Simulation summary

r2SCAN+rVV10 run on SrHg (110) grown on cubic CdS (110) (remark: this method failed a lab check: work of separation) finished: work of separation = 1.51 J/m²
r2SCAN+rVV10 run on Fm-3m TaN(100) on Fm-3m ZrO2(111) (remark: this method failed a lab check: work of separation) finished: work of separation = 1.71 J/m²
r2SCAN+rVV10 run on Sr₂Nb₂O₇ (010) grown on SnO (001) finished: work of separation = 0.35 J/m², shortest distance across = 3.51 Å, interface dipole = 0.05 eV
r2SCAN+rVV10 run on MoO₃ (100) grown on Rb₂SnCl₆ (111) finished: work of separation = 0.16 J/m², shortest distance across = 2.99 Å, interface dipole = 0.07 eV
r2SCAN+rVV10 run on SnWO₄ (100) grown on Mg₂SiO₄ (100) finished: work of separation = 1.00 J/m², shortest distance across = 1.93 Å, interface dipole = 1.54 eV
r2SCAN+rVV10 run on Y₂SiO₅ (10-1) grown on HfSiO₄ (100) finished: work of separation = 1.56 J/m², shortest distance across = 2.16 Å, interface dipole = -1.42 eV
r2SCAN+rVV10 run on VIr₃ (111) grown on PtF₄ (010) (remark: this method failed a lab check: work of separation) finished: work of separation = 3.27 J/m²
r2SCAN+rVV10 run on Fd-3m NdMg2(100) on F-43m AlP(100) (remark: this method failed a lab check: work of separation) finished: work of separation = 2.38 J/m²
r2SCAN+rVV10 run on interface between Ag (001) and ZnF₂ (110) (remark: this method failed a lab check: a work of adhesion's change between two substrates) finished: work of separation = 0.61 J/m², work of adhesion (at most twice the metal's surface energy) = 0.61 J/m², contact angle = 122 degrees
r2SCAN+rVV10 run on Pm-3m TiTc(100) on R-3m KPrTe2(10-14) (remark: this method failed a lab check: work of separation) finished: work of separation = 1.66 J/m²
r2SCAN+rVV10 run on TaSi₂ (10-10) grown on BeTe (110) (remark: this method failed a lab check: work of separation) finished: work of separation = 1.17 J/m²
r2SCAN+rVV10 run on LiPb (11-20) grown on Zr₃O (10-11) finished: work of separation = 1.98 J/m², shortest distance across = 1.99 Å, contact potential = 0.60 eV
r2SCAN+rVV10 run on AlF₃ (10-14) grown on CuInSe₂ (110) finished: work of separation = 0.58 J/m², shortest distance across = 2.23 Å, interface dipole = 1.38 eV
r2SCAN+rVV10 run on HfN (100) grown on MoSi₂ (001) finished: work of separation = 2.94 J/m², shortest distance across = 1.86 Å, contact potential = -2.37 eV
r2SCAN+rVV10 run on NiSi₂ (110) grown on ZnSiN₂ (010) (remark: this method failed a lab check: work of separation) finished: work of separation = 1.75 J/m²
r2SCAN+rVV10 run on InGaP₂ (100) [zincblende (110)] grown on Cu₂GeSe₃ (010) finished: work of separation = 1.55 J/m², shortest distance across = 2.21 Å, interface dipole = -0.21 eV